First-principles data

The recoil ejection of SiF from the surface of F-modified Cl-Si(111) (originally one Cl on each top Si, 5.2 F/nm² in place of Cl) (kick along the outward normal to the group SiF as a whole, which has 3 Si-Si bonds to the surface and whose Si lies 2.06 Å below the highest atom, 1.15 nm² cell at 0 K, one trajectory after a recoil of 7.684 eV) was studied in r2SCAN molecular dynamics, where its Δz(SiF, t = 113.58 fs) equals 3.55 Å.